Nb3Rh4Cu in Pmma was studied in DFT (r2SCAN), where its unscreened intraband plasma energy equals 3.31 eV, its lowest bare plasma energy over all polarisations equals 3.12 eV, its lowest-energy plasmon equals 11.41 eV, its Q_LSP (−ε′/ε″) at 633 nm equals 0.01, its fraction of incident sunlight absorbed by an opaque specimen equals 36 % and its visible light transmission (VLT) through a 10 nm film equals 14 %. Y4Rh3 in R-3m, No. 166 was studied in DFT (r2SCAN), where its unscreened intraband plasma energy equals 3.71 eV, its lowest-energy plasmon equals 11.25 eV, its Q_LSP (−ε′/ε″) at 633 nm equals 0.28, its fraction of incident sunlight absorbed by an opaque specimen equals 43 %, its visible light transmission (VLT) through a 10 nm film equals 35 % and its width of the hyperbolic region equals 0.00 eV.